Calculated properties

| formula | space group | system | theory | result |
|---|---|---|---|---|
| NiPdZn5 | P4/mmm | - | DFT (r2SCAN) | a-axis length 4.142 Å; cell parameter along the c axis 5.799 Å |
| AuPt2 | I4/mmm | (110) surface plane, 5.9 Å thin film | HSEsol | calculated band gap 0.00 eV |